First-principles data

| formula | space group | case | method | remark | result |
|---|---|---|---|---|---|
| orthorhombic Sc$_2$InN$_3$ | No. 71 | under 5 GPa pressure | DFT-PBEsol | without LO-TO splitting | maximum zone-center phonon frequency (no LO-TO splitting) 565 cm-1 |
| monoclinic Li$_2$SrSnTe$_3$Se | No. 8 | - | r²SCAN+D3(BJ)-ATM | doubtful: it includes the strain energy of another functional's geometry | mixing enthalpy with respect to I$\bar{4}$2m Li$_2$SrSnSe$_4$ and I$\bar{4}$2m Li$_2$SrSnTe$_4$ 9.056 meV per atom |